{"compound": "the gas-phase silylation TaI5 + SiH2Cl2 → Ta(SiHCl2)I4 + HI", "method": "ωB97M-V//ωB97X-D3(BJ)", "remark": "not checked against measurements", "enthalpic barrier at 298 K from infinitely separated reactants along the singlet reaction path [kJ mol⁻¹]": 106.4}
{"compound": "the gas-phase protolysis MoO2Cl2 + (CH3)3CNH2 → MoO2((CH3)3CNH)Cl + HCl", "method": "r²SCAN-D4//ωB97X-D3(BJ)", "remark": "the same calculation in ωB97M-V missed its lab check on activation energies", "enthalpic barrier at 298 K from infinitely separated reactants along the singlet reaction path [kJ mol⁻¹]": 25.7}
{"compound": "gas-phase reaction CoCp(CO)2 + Si(OH)4 → Co(OSi(OH)3)(CO)2 + CpH", "system": "second reactant: a molecular model of a silanol, in a model with no Si-H; surface modeled: silica", "method": "ωB97M-V//ωB97X-D3(BJ)", "remark": "not checked against measurements; part of the path wasn't followed, so the barrier may be higher", "enthalpic barrier at 298 K from infinitely separated reactants along the singlet reaction path [kJ mol⁻¹]": 139.4}
{"compound": "the gas-phase abstraction IrCl3 + CH3 → IrCl2 + CH3Cl", "method": "ωB97M-V//ωB97X-D3(BJ)", "remark": "this method missed its lab check on activation energies; strong spin-orbit coupling is left out", "ΔH_act at 298 K (quartet PES, separated reactants as zero) [kJ mol⁻¹]": -2.6}
{"compound": "gas-phase formation of MoO2(SiH3)I and HI from MoO2I2 and SiH4 by silylation", "method": "PW6B95-D3(BJ)//ωB97X-D3(BJ)", "remark": "not checked against measurements", "enthalpic barrier at 298 K from infinitely separated reactants along the singlet reaction path [kJ mol⁻¹]": 150.7}
{"compound": "gas-phase reaction Si(CH3)3(N(CH3)2) → SiH(CH3)3 + CH3NCH2", "method": "optB88-vdW//PBE0-D3(BJ)", "remark": "the same calculation in ωB97M-V missed its lab check on main-group barriers", "ΔH‡(298 K), single step [kJ mol⁻¹]": 313.3}
{"compound": "gas-phase reaction Zr(OMe)3(OtBu) → Zr(OH)(OMe)3 + Me2C=CH2", "method": "ωB97M(2)//PBE0-D3(BJ)", "remark": "not checked against measurements", "one-step activation enthalpy at 298 K [kJ mol⁻¹]": 254.4}
{"compound": "gas-phase reaction W(OMe)6 → WH(OMe)5 + HCHO", "method": "ωB97M(2)//PBE0-D3(BJ)", "remark": "not checked against measurements", "one-step activation enthalpy at 298 K [kJ mol⁻¹]": 235.4}
{"compound": "gas-phase reaction Al(CH3CH(CH2)CH3)2(N(CH3)2) → AlH(CH3CH(CH2)CH3)(N(CH3)2) + CH3C(CH2)CH3", "method": "ωB97M(2)//PBE0-D3(BJ)", "remark": "the same calculation in ωB97M-V missed its lab check on main-group barriers", "ΔH‡(298 K), single step [kJ mol⁻¹]": 139.7}
{"compound": "the gas-phase reaction SiH2I2 → SiHI + HI", "method": "ωB97M(2)//ωB97M-V", "remark": "not checked against measurements; the saddle lies below the separated products", "one-step activation enthalpy at 298 K [kJ mol⁻¹]": 245.8}
{"compound": "gas-phase reaction Ni(CH2CHCH2)Cp → NiHCp + CH2CCH2", "method": "optB88-vdW//PBE0-D3(BJ)", "remark": "the same calculation in ωB97M-V missed its lab check on main-group barriers; the saddle lies below the separated products; a bond opens before this saddle, over an unknown barrier; the products need a change of spin", "ΔH‡(298 K), single step [kJ mol⁻¹]": 124.0}
{"compound": "gas-phase reaction HfCpCl3 + cyclo[NHSiH2NHSiH2] → Hf(NHSiH2NHSiH2Cl)CpCl2", "system": "second reactant: a molecular model of a silazane ring of two Si; surface modeled: silicon nitride", "method": "PBE0-D3(BJ)//ωB97X-D3(BJ)", "remark": "not checked against measurements; a structure keeps a stray imaginary mode", "enthalpic barrier at 298 K from infinitely separated reactants along the singlet reaction path [kJ mol⁻¹]": -16.8}